1. gaseous ReO(NMe2), name: (dimethylamido)oxorhenium: ωB97X-D3(BJ) zero-point energy 2.322 eV
2. wz-ZnO with a cation-site Cd concentration of 16.7%, fully relaxed, one Zn40Cd8O48 SQS, uniform switching through the layered hexagonal (P6_3/mmc) structure: r²SCAN+rVV10 (remark: not checked against measurements) energy barrier for polarization reversal 102.0 meV per formula unit, energy of the switched state referenced to the as-built state, dopants staying on the same sites 0.5 meV per formula unit, P_s along c (ΔP/2) 81.3 μC/cm2
3. amorphous 1:2:1 indium-gallium-zinc oxide, O atom (bonded to 1 In and 2 Ga; 3.52 Å from the defect) at an O vacancy (charge +2; the missing O was bonded to 1 Ga and 3 Zn; nearest metals Zn at 2.2 Å, Zn at 2.4 Å, Ga at 2.7 Å, Zn at 2.9 Å and In at 3.5 Å): DFT-r2SCAN (remark: not checked against measurements; a learned potential made the glass; without the cell's charged background, about 0.2 eV higher per unit of positive charge; with the core hole its sign may differ) O 1s binding energy shift without final-state effects, relative to the O average in the defect-free film -0.34 eV, O 1s binding energy shift without final-state effects, relative to the same atom in the absence of the defect -0.05 eV
4. gas-phase insertion WH2Cp2 + SiH2 → WH(SiH3)Cp2: transition-state theory with Eckart tunneling on ωB97M-V//ωB97X-D3(BJ) (remark: this method missed its lab check on rates; in ωB97M-V at 300 °C it's limited by collisions, so only an upper bound; overstated, as the saddle lies below the reactants; may be far slower at low pressure) common logarithm of the high-pressure limiting rate coefficient in cm³ molecule⁻¹ s⁻¹ at 100 °C -9.4, common logarithm of the high-pressure limiting rate coefficient in cm³ molecule⁻¹ s⁻¹ at 200 °C -9.3, common logarithm of the high-pressure limiting rate coefficient in cm³ molecule⁻¹ s⁻¹ at 300 °C -9.4, common logarithm of the high-pressure limiting rate coefficient in cm³ molecule⁻¹ s⁻¹ at 400 °C -9.7